Task: estimate the DFT (r2SCAN) result for monoclinic copper germanium sulfide.
Answer: highest infrared-active longitudinal optical mode frequency 408 cm⁻¹

Q: What does r²SCAN+U and HSE06 give for BaCoTeO6 (C2) (remark: signs depend on the cell's orientation)?
A: The piezoelectric strain tensor component d34 is 0.8 pC/N and the piezoelectric strain tensor component d36 is 0.7 pC/N.

Q: What does DFT (r2SCAN) give for the tellurium 3d core state in SnGe7Te8 (R3m) (reference: NiTe2, in space group 164)?
A: The core-level-to-VBM binding energy difference is 572.91 eV, the binding energy shift ΔEB is 0.29 eV, the initial-state contribution to the binding energy shift is -0.13 eV and the screening contribution to ΔEB is 0.43 eV.

Q: What does hybrid DFT (HSE06) give for Ba2SrSeO6 (Fm-3m)?
A: The optical permittivity ε_opt is 3.67, the refractive index n is 1.92, the linear birefringence is 0.000, the sub-gap reflectivity R is 0.099 and the electronic polarisability is 16.5 Å³ per formula unit.